Computed values

Zn3InAlSe6 (R3, rhombohedral) by optB88-vdW → electron effective mass 0.14 electron masses
TiSi2C3 (P3m1, trigonal) by rev-vdW-DF2+SOC (remark: doubtful) → electron effective mass 0.83 electron masses
Cs2HgFBr3 (Immm, orthorhombic) by DFT (PBEsol) → electron effective mass 0.51 electron masses
AuScS2 (R-3m, rhombohedral) by DFT (PBEsol) (remark: doubtful) → electron effective mass 0.38 electron masses
ordered Mg0.75Cd0.25O (C2/m, monoclinic) by HLE17 → electron effective mass 0.35 electron masses
Cd6HgTe7 (R3m, rhombohedral) by DFT (PBEsol) (remark: doubtful: the gap is so narrow that the bands may be inverted) → electron effective mass 0.03 electron masses
CaYPS (R3m) by DFT (r2SCAN) → electron effective mass 0.32 electron masses
BAl4As5 (I-4) by DFT (PBEsol) → electron effective mass 0.32 electron masses
YAuSe2 (R-3m, rhombohedral) by SCAN+rVV10 → electron effective mass 0.32 electron masses
ordered InP0.5As0.5 (R-3m, rhombohedral) by TASK → electron effective mass 0.07 electron masses
Ba3Ca2Bi2O2 (P-4m2) by HSE12s → electron effective mass 0.21 electron masses
ordered GaSe0.25S0.75 (Cm, monoclinic) by rVV10 → electron effective mass 0.14 electron masses
Sn3Ge3SeSTe4 (Cm, monoclinic) by AM05 (remark: doubtful: the gap is so narrow that the bands may be inverted) → electron effective mass 0.18 electron masses
Ca6SeS5 (P-62m, hexagonal) by WC → electron effective mass 0.50 electron masses
ordered In0.4Ga0.4Al0.2As (R3m, rhombohedral) by DFT (r2SCAN) → electron effective mass 0.04 electron masses
HfAuGa (F-43m, cubic) by LMBJ → electron effective mass 0.42 electron masses
CsZnAs (P63/mmc) by r²SCAN+D3(BJ) → electron effective mass 0.36 electron masses
Mg3BN3 (P63/m, hexagonal) by DFT (PBEsol) → electron effective mass 0.31 electron masses
TlGeSbCl6 (P312) by OFR2 (remark: doubtful) → electron effective mass 0.56 electron masses
ordered Na0.75Li0.25HSe (P1, triclinic) by DFT (r2SCAN) → electron effective mass 0.39 electron masses
Zn3Sb6SeS2 (Cm, monoclinic) by r²SCAN+D3(BJ) → electron effective mass 0.26 electron masses
Pb3CdS4 (Pmmm) by GAM (remark: doubtful) → electron effective mass 0.32 electron masses
PN2F5 (P1) by r²SCAN+D3(BJ) (remark: doubtful) → electron effective mass 3.14 electron masses
zinc-blende CdTe by DFT (PBEsol) → electron effective mass 0.05 electron masses; vs measured: electron mass 0.11 m_e (298 K)
ZrSnPtS6 (P3m1, trigonal) by rVV10 → electron effective mass 0.55 electron masses
NaLiSnO3 (C2, monoclinic) by DFT (LDA) → electron effective mass 0.40 electron masses
Rb2SrCdAs2 (P-4m2, tetragonal) by PBEsol+SOC → electron effective mass 0.09 electron masses
ordered Cs0.5K0.5RbTe (P-3m1, trigonal) by DFT (r2SCAN) → electron effective mass 0.26 electron masses
RbCsSc2Se4 (P-6m2) by PBEsol+SOC → electron effective mass 0.61 electron masses
Rb2MgCl2Br2 (I4/mmm) by SCAN+rVV10 → electron effective mass 0.37 electron masses
Mg2SiGeAs4 (I-4) by DFT (PBEsol) (remark: doubtful) → electron effective mass 0.11 electron masses
LaIrPoO6 (P312, trigonal) by DFT (r2SCAN) → electron effective mass 1.19 electron masses